DFT (r2SCAN) run on CaCu2Ga3 in P6/mmm, hexagonal finished: enthalpy of formation = -0.34 eV atom⁻¹
DD-r²SCANH with spin-orbit coupling run on Ag2GeMgO4 in Pc, monoclinic finished: computed energy band gap = 3.10 eV
r²SCAN+DMFT at 600 K with U = 0.1 eV, J = 0 eV and a fixed double counting run on Heusler AlCo2Ti in Fm-3m, cubic, u: 0.1, j: 0.0, double counting: fixed, kelvin: 600, wavelength: 365 finished: Eg from paramagnetic DMFT optics = 0.0 eV
DFT (r2SCAN) run on N3RhSr3 in P63/m, hexagonal finished: bulk modulus K = 71 GPa
DFT (r2SCAN) run on In3PS3 in Pmn21, orthorhombic finished: computed energy band gap = 1.19 eV
isotropic Eliashberg theory in r²SCAN run on Ru2GeP in P21/m, spin-orbit: if heavy finished: superconducting transition temperature from isotropic Eliashberg theory = 0.0 K
r²SCAN+rVV10, with independent particles run on Pr3Bi2Te in C2/c finished: Im(ñ) of the film at 365 nm = 1.99, thin-film refractive index (n) at λ = 365 nm = 2.89
an independent-particle absorption spectrum with spin-orbit coupling (r²SCAN, with HSE06's shift) run on O8Pb2Ti3 in C2/m, monoclinic, gap: HSE06, wavelength: 589, thickness: 500 finished: computed absorption onset offset E_onset − Eg including SOC = 0.73 eV, index of refraction at λ = 589 nm with spin–orbit interaction = 2.42, optical birefringence at λ = 589 nm with spin-orbit interaction = 0.090
Boltzmann equation in the hybrid HSE06 run on pyroxene CaGe2NiO6 (remark: without scattering by spins) finished: κph anisotropy ratio (max/min, 300 K, HSE06-BTE) = 1.70, smallest principal value of the HSE06 BTE lattice thermal conductivity tensor at 300 K = 3.80 W/(m·K), average lattice thermal conductivity at 300 K (HSE06) = 4.9 W/(m·K)
r²SCAN+rVV10, with independent particles run on LaFeSi in P4/nmm finished: Im(ñ) of the film at 193 nm = 1.89, thin-film refractive index (n) at λ = 193 nm = 1.47, thickness needed to block 193 nm light to OD 3 = 58 nm
hybrid DFT (HSE06) run on CdBe4Te5 in I-4 finished: magnetic moment per atom = 0.00 μB/atom
r²SCAN+rVV10 run on Cu2Al2Se3S in C2, (20-1) surface finished: E_surf = 0.68 J/m^2
r²SCAN+rVV10 run on MgTiF6 in R-3 finished: enthalpy of formation = -3.81 eV atom⁻¹
r²SCAN+rVV10 run on HLa2OPb in I-4m2, tetragonal finished: volume = 21.9 Å³ per atom
hybrid DFT (HSE06) run on CaFe2O4-type Al2MgO4 finished: lattice thermal conductivity along the most conductive direction at 300 K from the Boltzmann transport equation with HSE06 = 15.50 W/(m·K)
DFT (r2SCAN) run on C3La2N6 in C2/m, monoclinic finished: highest principal lattice thermal conductivity (LTC) at 300 K from an r2SCAN phonon BTE calculation = 7.67 W/(m·K)
DFT (r2SCAN) run on Fe10NdRe2 in Immm, orthorhombic (remark: 4f moments left out) finished: largest site-resolved magnetic moment = 2.95 μ_B, saturation magnetization = 1.57 T, abs(P(EF)) = 11 %, energetic preference for ferromagnetism over the lowest-lying alternative ordering = 84 meV per magnetic atom
the RPA on formation and cohesion (on r²SCAN's orbitals) run on NTi finished: RPA cohesive energy = 6.45 eV atom⁻¹; vs experiment: cohesive energy = 6.7 eV per atom (rock-salt)
hybrid DFT (HSE06) run on F6InSc in R-3, rhombohedral finished: computed energy band gap = 8.35 eV
DFT (PBEsol) run on CTiV2 in P4/nmm, tetragonal finished: shear modulus μ = 70 GPa, modulus of elasticity in tension = 190 GPa
r²SCAN+rVV10 run on Ga2Pb2S5 in Pbca, orthorhombic finished: bulk modulus K = 42 GPa
r²SCAN+rVV10 run on BaIn2Te4 in Cccm, orthorhombic finished: volume = 37.8 Å³ per atom
DFT (r2SCAN) run on Cu3Cr3Te8 in R-3m finished: mean imaginary relative permittivity ε″ due to interband transitions in the 800–2500 nm range = 19.2, ⟨σ_abs⟩/V over the 700–1350 nm band for a small sphere in H₂O = 10.04 μm² per μm³, ⟨σ_abs⟩/V over the 400–700 nm band for a small sphere in H₂O = 17.2 μm² per μm³
r²SCAN+D4 run on F2GeH4N2 in C2/m, monoclinic finished: magnetic moment per atom = 0.00 μB/atom